DFT results

When NaAg2InF8 (space group I422) is calculated with r2SCAN meta-GGA, the electron mass m* in the basal (ab) plane is 42 mₑ and the m$_{e}$* along c is 28 mₑ.
We ran r²SCAN+rVV10 on TlPu$_{2}$Cl$_{6}$ (space group P$\bar{3}$1m, No. 162) and found that its E$_{form}$ is -2.1 eV per atom.